Computed values

* MgSc2S4 [Fd-3m], temperature: 300: Boltzmann equation in PET-MAD, on a structure that the potential relaxed and DFT didn't average κL at room temperature (MLIP, BTE) 11.39 W/mK, largest eigenvalue of the κl tensor at room temperature (MLIP + BTE) 11.39 W/mK, Boltzmann-transport lattice thermal conductivity κl along the poorest-conducting direction at room temperature from a machine-learned force field 11.39 W/mK, anisotropy factor κ_lat(max)/κ_lat(min) at room temperature from the BTE with MLIP force constants 1.00, κL,avg (300 K, isotopically pure, BTE, MLIP) 11.49 W/mK, mean frequency-normalised phonon linewidth at room temperature from MLIP-based Boltzmann transport 0.90 %
* MgCdS2 [P-4m2], temperature: 300: Boltzmann equation in PET-MAD, on a structure that the potential relaxed and DFT didn't average κL at room temperature (MLIP, BTE) 8.78 W/mK, largest eigenvalue of the κl tensor at room temperature (MLIP + BTE) 10.09 W/mK, Boltzmann-transport lattice thermal conductivity κl along the poorest-conducting direction at room temperature from a machine-learned force field 6.16 W/mK, anisotropy factor κ_lat(max)/κ_lat(min) at room temperature from the BTE with MLIP force constants 1.64, κL,avg (300 K, isotopically pure, BTE, MLIP) 9.08 W/mK, mean frequency-normalised phonon linewidth at room temperature from MLIP-based Boltzmann transport 1.04 %
* HfZr2GeO8 [I-42m], temperature: 300: Boltzmann equation in PET-MAD, on a structure that the potential relaxed and DFT didn't average κL at room temperature (MLIP, BTE) 4.69 W/mK, largest eigenvalue of the κl tensor at room temperature (MLIP + BTE) 5.02 W/mK, Boltzmann-transport lattice thermal conductivity κl along the poorest-conducting direction at room temperature from a machine-learned force field 4.03 W/mK, anisotropy factor κ_lat(max)/κ_lat(min) at room temperature from the BTE with MLIP force constants 1.25, κL,avg (300 K, isotopically pure, BTE, MLIP) 4.72 W/mK, mean frequency-normalised phonon linewidth at room temperature from MLIP-based Boltzmann transport 2.17 %
* CuGaGe2P4 [P-42m], temperature: 300: Boltzmann equation in PET-MAD, on a structure that the potential relaxed and DFT didn't average κL at room temperature (MLIP, BTE) 39.82 W/mK, largest eigenvalue of the κl tensor at room temperature (MLIP + BTE) 40.46 W/mK, Boltzmann-transport lattice thermal conductivity κl along the poorest-conducting direction at room temperature from a machine-learned force field 38.56 W/mK, anisotropy factor κ_lat(max)/κ_lat(min) at room temperature from the BTE with MLIP force constants 1.05, κL,avg (300 K, isotopically pure, BTE, MLIP) 42.25 W/mK, mean frequency-normalised phonon linewidth at room temperature from MLIP-based Boltzmann transport 0.83 %
* Mg3Cd3As4 [Pa-3], temperature: 300: Boltzmann equation in PET-MAD, on a structure that the potential relaxed and DFT didn't average κL at room temperature (MLIP, BTE) 0.93 W/mK, largest eigenvalue of the κl tensor at room temperature (MLIP + BTE) 0.93 W/mK, Boltzmann-transport lattice thermal conductivity κl along the poorest-conducting direction at room temperature from a machine-learned force field 0.93 W/mK, anisotropy factor κ_lat(max)/κ_lat(min) at room temperature from the BTE with MLIP force constants 1.00, κL,avg (300 K, isotopically pure, BTE, MLIP) 0.93 W/mK, mean frequency-normalised phonon linewidth at room temperature from MLIP-based Boltzmann transport 5.06 %
* Al4AsLi3S6 [R3], temperature: 300: Boltzmann equation in PET-MAD, on a structure that the potential relaxed and DFT didn't average κL at room temperature (MLIP, BTE) 20.20 W/mK, largest eigenvalue of the κl tensor at room temperature (MLIP + BTE) 20.68 W/mK, Boltzmann-transport lattice thermal conductivity κl along the poorest-conducting direction at room temperature from a machine-learned force field 19.25 W/mK, anisotropy factor κ_lat(max)/κ_lat(min) at room temperature from the BTE with MLIP force constants 1.07, κL,avg (300 K, isotopically pure, BTE, MLIP) 20.39 W/mK, mean frequency-normalised phonon linewidth at room temperature from MLIP-based Boltzmann transport 0.71 %
* Mg3Nb6O11 [P-3m1], temperature: 300, grain: 50: Boltzmann equation in PET-MAD, on a structure that the potential relaxed and DFT didn't average κL at room temperature (MLIP, BTE) 12.33 W/mK, largest eigenvalue of the κl tensor at room temperature (MLIP + BTE) 12.85 W/mK, Boltzmann-transport lattice thermal conductivity κl along the poorest-conducting direction at room temperature from a machine-learned force field 11.30 W/mK, anisotropy factor κ_lat(max)/κ_lat(min) at room temperature from the BTE with MLIP force constants 1.14, κL,avg (300 K, isotopically pure, BTE, MLIP) 12.62 W/mK, mean frequency-normalised phonon linewidth at room temperature from MLIP-based Boltzmann transport 0.89 %
* ZnInPTe [R3m], temperature: 300: Boltzmann equation in PET-MAD, on a structure that the potential relaxed and DFT didn't average κL at room temperature (MLIP, BTE) 16.83 W/mK, largest eigenvalue of the κl tensor at room temperature (MLIP + BTE) 18.50 W/mK, Boltzmann-transport lattice thermal conductivity κl along the poorest-conducting direction at room temperature from a machine-learned force field 13.50 W/mK, anisotropy factor κ_lat(max)/κ_lat(min) at room temperature from the BTE with MLIP force constants 1.37, κL,avg (300 K, isotopically pure, BTE, MLIP) 17.50 W/mK, mean frequency-normalised phonon linewidth at room temperature from MLIP-based Boltzmann transport 0.60 %
* NiAs2O6 [P-31m], temperature: 300: Boltzmann equation in PET-OMat, on a structure that the potential relaxed and DFT didn't average κL at room temperature (MLIP, BTE) 16.31 W/mK, largest eigenvalue of the κl tensor at room temperature (MLIP + BTE) 18.95 W/mK, Boltzmann-transport lattice thermal conductivity κl along the poorest-conducting direction at room temperature from a machine-learned force field 11.03 W/mK, anisotropy factor κ_lat(max)/κ_lat(min) at room temperature from the BTE with MLIP force constants 1.72, κL,avg (300 K, isotopically pure, BTE, MLIP) 16.45 W/mK, mean frequency-normalised phonon linewidth at room temperature from MLIP-based Boltzmann transport 1.05 %
* CTeY2 [R-3m], temperature: 300: Boltzmann equation in PET-MAD, on a structure that the potential relaxed and DFT didn't average κL at room temperature (MLIP, BTE) 6.28 W/mK, largest eigenvalue of the κl tensor at room temperature (MLIP + BTE) 8.26 W/mK, Boltzmann-transport lattice thermal conductivity κl along the poorest-conducting direction at room temperature from a machine-learned force field 5.29 W/mK, anisotropy factor κ_lat(max)/κ_lat(min) at room temperature from the BTE with MLIP force constants 1.56, κL,avg (300 K, isotopically pure, BTE, MLIP) 6.43 W/mK, mean frequency-normalised phonon linewidth at room temperature from MLIP-based Boltzmann transport 2.00 %
* Ag2GaInSe2Te2 [C2], temperature: 300: Boltzmann equation in PET-MAD, on a structure that the potential relaxed and DFT didn't average κL at room temperature (MLIP, BTE) 0.90 W/mK, largest eigenvalue of the κl tensor at room temperature (MLIP + BTE) 1.00 W/mK, Boltzmann-transport lattice thermal conductivity κl along the poorest-conducting direction at room temperature from a machine-learned force field 0.84 W/mK, anisotropy factor κ_lat(max)/κ_lat(min) at room temperature from the BTE with MLIP force constants 1.20, κL,avg (300 K, isotopically pure, BTE, MLIP) 0.90 W/mK, mean frequency-normalised phonon linewidth at room temperature from MLIP-based Boltzmann transport 4.90 %
* Ca5N6Si2 [C2/m], temperature: 300: Boltzmann equation in PET-MAD, on a structure that the potential relaxed and DFT didn't average κL at room temperature (MLIP, BTE) 1.99 W/mK, largest eigenvalue of the κl tensor at room temperature (MLIP + BTE) 2.55 W/mK, Boltzmann-transport lattice thermal conductivity κl along the poorest-conducting direction at room temperature from a machine-learned force field 1.48 W/mK, anisotropy factor κ_lat(max)/κ_lat(min) at room temperature from the BTE with MLIP force constants 1.72, κL,avg (300 K, isotopically pure, BTE, MLIP) 2.00 W/mK, mean frequency-normalised phonon linewidth at room temperature from MLIP-based Boltzmann transport 3.65 %
* Al5Ga3O12 [Cm], temperature: 300: Boltzmann equation in PET-MAD, on a structure that the potential relaxed and DFT didn't average κL at room temperature (MLIP, BTE) 19.12 W/mK, largest eigenvalue of the κl tensor at room temperature (MLIP + BTE) 28.37 W/mK, Boltzmann-transport lattice thermal conductivity κl along the poorest-conducting direction at room temperature from a machine-learned force field 10.72 W/mK, anisotropy factor κ_lat(max)/κ_lat(min) at room temperature from the BTE with MLIP force constants 2.65, κL,avg (300 K, isotopically pure, BTE, MLIP) 19.31 W/mK, wave-like tunneling fraction of κL at room temperature from the Boltzmann transport equation with a machine learning potential 2.44 %
* O6Pt2Sn [Pm], temperature: 300: Boltzmann equation in PET-MAD, on a structure that the potential relaxed and DFT didn't average κL at room temperature (MLIP, BTE) 45.41 W/mK, largest eigenvalue of the κl tensor at room temperature (MLIP + BTE) 93.46 W/mK, Boltzmann-transport lattice thermal conductivity κl along the poorest-conducting direction at room temperature from a machine-learned force field 8.05 W/mK, anisotropy factor κ_lat(max)/κ_lat(min) at room temperature from the BTE with MLIP force constants 11.60, κL,avg (300 K, isotopically pure, BTE, MLIP) 47.17 W/mK, mean frequency-normalised phonon linewidth at room temperature from MLIP-based Boltzmann transport 0.40 %
* Br5ILu2 [Cc], temperature: 300: Boltzmann equation in PET-MAD, on a structure that the potential relaxed and DFT didn't average κL at room temperature (MLIP, BTE) 0.69 W/mK, largest eigenvalue of the κl tensor at room temperature (MLIP + BTE) 1.00 W/mK, Boltzmann-transport lattice thermal conductivity κl along the poorest-conducting direction at room temperature from a machine-learned force field 0.42 W/mK, anisotropy factor κ_lat(max)/κ_lat(min) at room temperature from the BTE with MLIP force constants 2.39, κL,avg (300 K, isotopically pure, BTE, MLIP) 0.69 W/mK, mean frequency-normalised phonon linewidth at room temperature from MLIP-based Boltzmann transport 2.74 %
* AcO4Ta [Cmc21], temperature: 300: Boltzmann equation in PET-MAD, on a structure that the potential relaxed and DFT didn't average κL at room temperature (MLIP, BTE) 2.31 W/mK, largest eigenvalue of the κl tensor at room temperature (MLIP + BTE) 3.88 W/mK, Boltzmann-transport lattice thermal conductivity κl along the poorest-conducting direction at room temperature from a machine-learned force field 1.08 W/mK, anisotropy factor κ_lat(max)/κ_lat(min) at room temperature from the BTE with MLIP force constants 3.58, κL,avg (300 K, isotopically pure, BTE, MLIP) 2.31 W/mK, mean frequency-normalised phonon linewidth at room temperature from MLIP-based Boltzmann transport 4.33 %
* BiCuLi2 [F-43m], temperature: 300: Boltzmann equation in PET-MAD, on a structure that the potential relaxed and DFT didn't average κL at room temperature (MLIP, BTE) 2.48 W/mK, largest eigenvalue of the κl tensor at room temperature (MLIP + BTE) 2.48 W/mK, Boltzmann-transport lattice thermal conductivity κl along the poorest-conducting direction at room temperature from a machine-learned force field 2.48 W/mK, anisotropy factor κ_lat(max)/κ_lat(min) at room temperature from the BTE with MLIP force constants 1.00, κL,avg (300 K, isotopically pure, BTE, MLIP) 2.50 W/mK, mean frequency-normalised phonon linewidth at room temperature from MLIP-based Boltzmann transport 6.63 %
* O8Sn3Zr [Immm], temperature: 300: Boltzmann equation in PET-MAD, on a structure that the potential relaxed and DFT didn't average κL at room temperature (MLIP, BTE) 28.39 W/mK, largest eigenvalue of the κl tensor at room temperature (MLIP + BTE) 36.90 W/mK, Boltzmann-transport lattice thermal conductivity κl along the poorest-conducting direction at room temperature from a machine-learned force field 24.01 W/mK, anisotropy factor κ_lat(max)/κ_lat(min) at room temperature from the BTE with MLIP force constants 1.54, κL,avg (300 K, isotopically pure, BTE, MLIP) 29.53 W/mK, mean frequency-normalised phonon linewidth at room temperature from MLIP-based Boltzmann transport 1.00 %
* Cl3MgNa [Pnma], temperature: 300: Boltzmann equation in PET-MAD, on a structure that the potential relaxed and DFT didn't average κL at room temperature (MLIP, BTE) 1.31 W/mK, largest eigenvalue of the κl tensor at room temperature (MLIP + BTE) 1.40 W/mK, Boltzmann-transport lattice thermal conductivity κl along the poorest-conducting direction at room temperature from a machine-learned force field 1.23 W/mK, anisotropy factor κ_lat(max)/κ_lat(min) at room temperature from the BTE with MLIP force constants 1.14, κL,avg (300 K, isotopically pure, BTE, MLIP) 1.31 W/mK, mean frequency-normalised phonon linewidth at room temperature from MLIP-based Boltzmann transport 5.70 %
* Lu7BiMo4O24 [P2], temperature: 300: Boltzmann equation in PET-MAD, on a structure that the potential relaxed and DFT didn't average κL at room temperature (MLIP, BTE) 1.63 W/mK, κL,avg (300 K, isotopically pure, BTE, MLIP) 1.63 W/mK, mean frequency-normalised phonon linewidth at room temperature from MLIP-based Boltzmann transport 3.67 %, wave-like tunneling fraction of κL at room temperature from the Boltzmann transport equation with a machine learning potential 34.54 %, 4ph share of the total scattering rate of heat-carrying phonons at room temperature (phonon BTE with an ML potential) 10.6 %, κ-weighted median phonon MFP (MLIP, BTE, 300 K) 11.1 nm
* CeHf7O16 [P1], temperature: 300: Boltzmann equation in PET-OMat, on a structure that the potential relaxed and DFT didn't average κL at room temperature (MLIP, BTE) 4.42 W/mK, largest eigenvalue of the κl tensor at room temperature (MLIP + BTE) 5.15 W/mK, Boltzmann-transport lattice thermal conductivity κl along the poorest-conducting direction at room temperature from a machine-learned force field 3.62 W/mK, anisotropy factor κ_lat(max)/κ_lat(min) at room temperature from the BTE with MLIP force constants 1.42, κL,avg (300 K, isotopically pure, BTE, MLIP) 4.43 W/mK, mean frequency-normalised phonon linewidth at room temperature from MLIP-based Boltzmann transport 2.47 %
* OSi5Y [R-3m], temperature: 300: Boltzmann equation in PET-MAD, on a structure that the potential relaxed and DFT didn't average κL at room temperature (MLIP, BTE) 20.24 W/mK, largest eigenvalue of the κl tensor at room temperature (MLIP + BTE) 26.45 W/mK, Boltzmann-transport lattice thermal conductivity κl along the poorest-conducting direction at room temperature from a machine-learned force field 7.82 W/mK, anisotropy factor κ_lat(max)/κ_lat(min) at room temperature from the BTE with MLIP force constants 3.38, κL,avg (300 K, isotopically pure, BTE, MLIP) 20.90 W/mK, mean frequency-normalised phonon linewidth at room temperature from MLIP-based Boltzmann transport 0.70 %
* Cs2HfMo3O12 [R32], temperature: 300: Boltzmann equation in PET-MAD, on a structure that the potential relaxed and DFT didn't average κL at room temperature (MLIP, BTE) 1.51 W/mK, largest eigenvalue of the κl tensor at room temperature (MLIP + BTE) 1.83 W/mK, Boltzmann-transport lattice thermal conductivity κl along the poorest-conducting direction at room temperature from a machine-learned force field 1.34 W/mK, anisotropy factor κ_lat(max)/κ_lat(min) at room temperature from the BTE with MLIP force constants 1.36, κL,avg (300 K, isotopically pure, BTE, MLIP) 1.51 W/mK, mean frequency-normalised phonon linewidth at room temperature from MLIP-based Boltzmann transport 2.99 %
* VAsO5 [P4/n], temperature: 300: Boltzmann equation in PET-MAD, on a structure that the potential relaxed and DFT didn't average κL at room temperature (MLIP, BTE) 8.30 W/mK, largest eigenvalue of the κl tensor at room temperature (MLIP + BTE) 10.98 W/mK, Boltzmann-transport lattice thermal conductivity κl along the poorest-conducting direction at room temperature from a machine-learned force field 2.96 W/mK, anisotropy factor κ_lat(max)/κ_lat(min) at room temperature from the BTE with MLIP force constants 3.71, κL,avg (300 K, isotopically pure, BTE, MLIP) 8.32 W/mK, mean frequency-normalised phonon linewidth at room temperature from MLIP-based Boltzmann transport 1.76 %
* Al4GaN5 [R3m], temperature: 300, grain: 20: Boltzmann equation in PET-MAD, on a structure that the potential relaxed and DFT didn't average κL at room temperature (MLIP, BTE) 128.71 W/mK, κL,avg (300 K, isotopically pure, BTE, MLIP) 134.69 W/mK, mean frequency-normalised phonon linewidth at room temperature from MLIP-based Boltzmann transport 0.20 %, 4ph share of the total scattering rate of heat-carrying phonons at room temperature (phonon BTE with an ML potential) 2.1 %, κ-weighted median phonon MFP (MLIP, BTE, 300 K) 119.7 nm, mean phonon thermal conductivity κph at room temperature and 20 nm grain size from the Boltzmann transport equation with a machine-learned interatomic potential 21.51 W/mK
* BaMg2N4W [P3121], temperature: 300: Boltzmann equation in PET-MAD, on a structure that the potential relaxed and DFT didn't average κL at room temperature (MLIP, BTE) 8.29 W/mK, largest eigenvalue of the κl tensor at room temperature (MLIP + BTE) 8.66 W/mK, Boltzmann-transport lattice thermal conductivity κl along the poorest-conducting direction at room temperature from a machine-learned force field 8.10 W/mK, anisotropy factor κ_lat(max)/κ_lat(min) at room temperature from the BTE with MLIP force constants 1.07, κL,avg (300 K, isotopically pure, BTE, MLIP) 8.39 W/mK, mean frequency-normalised phonon linewidth at room temperature from MLIP-based Boltzmann transport 1.17 %
* CuHf3Pt3SbSn3Sr [R3m], temperature: 300: Boltzmann equation in PET-MAD, on a structure that the potential relaxed and DFT didn't average κL at room temperature (MLIP, BTE) 4.62 W/mK, largest eigenvalue of the κl tensor at room temperature (MLIP + BTE) 6.06 W/mK, Boltzmann-transport lattice thermal conductivity κl along the poorest-conducting direction at room temperature from a machine-learned force field 1.74 W/mK, anisotropy factor κ_lat(max)/κ_lat(min) at room temperature from the BTE with MLIP force constants 3.47, κL,avg (300 K, isotopically pure, BTE, MLIP) 4.66 W/mK, mean frequency-normalised phonon linewidth at room temperature from MLIP-based Boltzmann transport 0.77 %
* Au3CuFe4O8 [R-3m], temperature: 300, grain: 50: Boltzmann equation in PET-OMat, on a structure that the potential relaxed and DFT didn't average κL at room temperature (MLIP, BTE) 13.95 W/mK, largest eigenvalue of the κl tensor at room temperature (MLIP + BTE) 22.72 W/mK, Boltzmann-transport lattice thermal conductivity κl along the poorest-conducting direction at room temperature from a machine-learned force field 9.56 W/mK, anisotropy factor κ_lat(max)/κ_lat(min) at room temperature from the BTE with MLIP force constants 2.38, κL,avg (300 K, isotopically pure, BTE, MLIP) 14.02 W/mK, mean frequency-normalised phonon linewidth at room temperature from MLIP-based Boltzmann transport 1.87 %
* Mg4NiO5 [I4/mmm], temperature: 300: Boltzmann equation in PET-OMat, on a structure that the potential relaxed and DFT didn't average κL at room temperature (MLIP, BTE) 21.29 W/mK, largest eigenvalue of the κl tensor at room temperature (MLIP + BTE) 24.22 W/mK, Boltzmann-transport lattice thermal conductivity κl along the poorest-conducting direction at room temperature from a machine-learned force field 15.42 W/mK, anisotropy factor κ_lat(max)/κ_lat(min) at room temperature from the BTE with MLIP force constants 1.57, κL,avg (300 K, isotopically pure, BTE, MLIP) 22.59 W/mK, mean frequency-normalised phonon linewidth at room temperature from MLIP-based Boltzmann transport 1.10 %
* Ba2Bi2O7 [Imma], temperature: 300: Boltzmann equation in PET-MAD, on a structure that the potential relaxed and DFT didn't average κL at room temperature (MLIP, BTE) 3.20 W/mK, largest eigenvalue of the κl tensor at room temperature (MLIP + BTE) 3.53 W/mK, Boltzmann-transport lattice thermal conductivity κl along the poorest-conducting direction at room temperature from a machine-learned force field 2.58 W/mK, anisotropy factor κ_lat(max)/κ_lat(min) at room temperature from the BTE with MLIP force constants 1.37, κL,avg (300 K, isotopically pure, BTE, MLIP) 3.20 W/mK, mean frequency-normalised phonon linewidth at room temperature from MLIP-based Boltzmann transport 3.15 %
* Ba6Ni5O15 [R32], temperature: 300: Boltzmann equation in PET-OMat, on a structure that the potential relaxed and DFT didn't average κL at room temperature (MLIP, BTE) 1.45 W/mK, largest eigenvalue of the κl tensor at room temperature (MLIP + BTE) 1.82 W/mK, Boltzmann-transport lattice thermal conductivity κl along the poorest-conducting direction at room temperature from a machine-learned force field 1.26 W/mK, anisotropy factor κ_lat(max)/κ_lat(min) at room temperature from the BTE with MLIP force constants 1.45, κL,avg (300 K, isotopically pure, BTE, MLIP) 1.45 W/mK, mean frequency-normalised phonon linewidth at room temperature from MLIP-based Boltzmann transport 6.76 %
* Ge4Mg3Pb4S16Tl2 [I-42d], temperature: 300: Boltzmann equation in PET-MAD, on a structure that the potential relaxed and DFT didn't average κL at room temperature (MLIP, BTE) 0.39 W/mK, largest eigenvalue of the κl tensor at room temperature (MLIP + BTE) 0.41 W/mK, Boltzmann-transport lattice thermal conductivity κl along the poorest-conducting direction at room temperature from a machine-learned force field 0.38 W/mK, anisotropy factor κ_lat(max)/κ_lat(min) at room temperature from the BTE with MLIP force constants 1.08, κL,avg (300 K, isotopically pure, BTE, MLIP) 0.39 W/mK, mean frequency-normalised phonon linewidth at room temperature from MLIP-based Boltzmann transport 6.01 %